intermetallic Ca₂Ag₄Zn₃Al (C222), Li atom occupying a Zn lattice site (8-fold site), 1 out of 9 by r²SCAN+SOC (remark: doubtful) → mean density of states in a window of roughly ±0.4 eV centred on E_F 0.401 states/eV per atom
intermetallic SrNbIr (P4/nmm), Zr atom occupying a Nb lattice site, 1 out of 8 by OFR2 → mean density of states in a window of roughly ±0.4 eV centred on E_F 0.824 states/eV per atom
Ti4C2GeSn (P-6m2), In substituting for Sn, 1 in 4 by LDA → mean density of states in a window of roughly ±0.4 eV centred on E_F 0.432 states/eV per atom
intermetallic Ta₇Mo (Cmmm) by mBEEF → mean density of states in a window of roughly ±0.4 eV centred on E_F 1.191 states/eV per atom
TaPtTe₅ (tantalum platinum telluride) (P2₁/m), neutral vacancy on the Te sublattice (2-fold site), supercell size: 28 atoms by r²SCAN+D3(BJ) → mean density of states in a window of roughly ±0.4 eV centred on E_F 0.326 states/eV per atom
Co₃NiSe₇S (Cm) by r²SCAN → mean density of states in a window of roughly ±0.4 eV centred on E_F 0.512 states/eV per atom
Y2NiSi3 (P6/mmm), neutral Ni-on-Si antisite, 24-atom cell by GGA-PBEsol → mean density of states in a window of roughly ±0.4 eV centred on E_F 0.508 states/eV per atom
A15 Mo3Pt (Pm-3n) by HSE → mean density of states in a window of roughly ±0.4 eV centred on E_F 0.797 states/eV per atom
Ca3Cu3Zn8 (C2/m), Mg substituting for Zn (5-fold site), 1 in 16 by GGA-PBEsol → mean density of states in a window of roughly ±0.4 eV centred on E_F 0.431 states/eV per atom
intermetallic YAu₈Al₂ (C2/m), La atom occupying an Y lattice site, 1 out of 4 by r²SCAN → mean density of states in a window of roughly ±0.4 eV centred on E_F 0.283 states/eV per atom
Ag₅Pb₂O₆ (silver lead oxide) (P-31m) by r²SCAN → mean density of states in a window of roughly ±0.4 eV centred on E_F 0.102 states/eV per atom
NiCr₂Te₄ (nickel chromium telluride) (I4₁/amd), Ge atom occupying a Cr lattice site, 1 out of 8 by GGA-PBEsol → mean density of states in a window of roughly ±0.4 eV centred on E_F 0.543 states/eV per atom, spin polarization P close to the Fermi level 18.37 %, total magnetization of the cell 16.33 Bohr magnetons, maximum spin magnetic moment on a single atom 2.801 Bohr magnetons
intermetallic Pt₂Cu₃ (Pm), neutral vacancy on the Cu sublattice (site 5 of 6), supercell size: 30 atoms by GGA-PBEsol → mean density of states in a window of roughly ±0.4 eV centred on E_F 0.609 states/eV per atom
ordered Sr₀.₅Ca₀.₅IrSi (P4mm), neutral Ca-on-Sr antisite, supercell size: 24 atoms by r²SCAN-L → mean density of states in a window of roughly ±0.4 eV centred on E_F 0.463 states/eV per atom
Fe₃O₄ (iron oxide) (I4₁/amd), Bi atom occupying a Fe lattice site (4-fold site), 1 out of 12 by LAK → mean density of states in a window of roughly ±0.4 eV centred on E_F 0.468 states/eV per atom, spin polarization P close to the Fermi level -99.99 %, total magnetization of the cell 51 Bohr magnetons, maximum spin magnetic moment on a single atom 4.069 Bohr magnetons
intermetallic NbW₃Mo₈ (Cmmm) by r²SCAN+D3(BJ)-ATM+SOC → mean density of states in a window of roughly ±0.4 eV centred on E_F 0.520 states/eV per atom
Ta9ReSi17 (C2) by GGA-PBEsol → mean density of states in a window of roughly ±0.4 eV centred on E_F 0.364 states/eV per atom
intermetallic NbRuNiAl (I-4m2), neutral vacancy on the Al sublattice, supercell size: 32 atoms by r²SCAN+rVV10 → mean density of states in a window of roughly ±0.4 eV centred on E_F 0.586 states/eV per atom
AgZn4In (F-43m) by optPBE-vdW (remark: doubtful) → mean density of states in a window of roughly ±0.4 eV centred on E_F 0.363 states/eV per atom
PuSi₂ (plutonium silicide) (P6/mmm), neutral vacancy on the Si sublattice, supercell size: 36 atoms by r²SCAN (remark: not the ground state) → mean density of states in a window of roughly ±0.4 eV centred on E_F 1.045 states/eV per atom, spin polarization P close to the Fermi level 50.52 %, maximum spin magnetic moment on a single atom 5.109 Bohr magnetons
intermetallic ZrTi₄Pt (Cmmm) by MS-B86bl → mean density of states in a window of roughly ±0.4 eV centred on E_F 1.208 states/eV per atom
ordered CoGe₀.₆₂₅Si₀.₃₇₅ (R3) by MGGAC → mean density of states in a window of roughly ±0.4 eV centred on E_F 0.522 states/eV per atom
ordered YAs₀.₇₅Sb₀.₂₅ (Cmmm) by HSE12s → mean density of states in a window of roughly ±0.4 eV centred on E_F 0.081 states/eV per atom
HfRuNiSi₂ (hafnium ruthenium nickel silicide) (I-4m2) by HSE → mean density of states in a window of roughly ±0.4 eV centred on E_F 0.326 states/eV per atom